Computed values

Compound & Space group & Method & Energy of formation [eV/atom] \\
\hline
Zr₄MnZn₃ & P4/mmm & r2SCAN & -0.23 \\
Sc₂Mn₄Si₃C₃ & C2/c & r2SCAN & -0.38 \\
PdMo(NH3)4O4 & I41/amd & r²SCAN+rVV10 & -0.80 \\
SrLa2Co & R-3m & r2SCAN & 0.05 \\
Nb₂MnPd & P4/mmm & r2SCAN & -0.14 \\
BiSbTeSe₂ & R3m & r²SCAN+rVV10 & -0.32 \\
WRu₂Ir & Ama2 & r2SCAN & -0.23 \\
Ti₂MoAu & P4/mmm & r2SCAN & -0.37 \\
NiIn2TiO6 & R3 & r²SCAN+U & -2.16 \\
CaLa₂MgIr & P4/mmm & r2SCAN & -0.36 \\
Ca₁₁GaSb₉ & Iba2 & r²SCAN+rVV10 & -1.17 \\
C₁₇H₁₅N₃ & P1̄ & r²SCAN+rVV10 & 0.00 \\
ZrAsS & Immm & r2SCAN & -1.42 \\
La₈CoAl₂ & C2/m & r2SCAN & -0.18 \\
Ti₅ZnIn₂ & I4/mmm & r2SCAN & -0.17 \\
MgCdS2 & P3m1 & r2SCAN & -1.16 \\
Cs₃Ca₂Br₃Cl₄ & Immm & r²SCAN+rVV10 & -2.44 \\
Np₂PH₂Se & P3̄m1 & r2SCAN & -1.23 \\
Eu(OH)Cl & P63mc & r2SCAN & -2.29 \\
Rb₂PdCl₃F & Amm2 & r²SCAN+rVV10 & -1.85 \\
Cs₂PaSnTe₄ & P2/m & r²SCAN+rVV10 & -1.02 \\
Li₃NdBi₂S₆ & C2/m & r2SCAN & -1.25 \\
NaTcO(PO₄) & C2/c & r2SCAN & -2.15 \\
RbPdI₂Br₆ & P1 & r²SCAN+rVV10 & -0.51 \\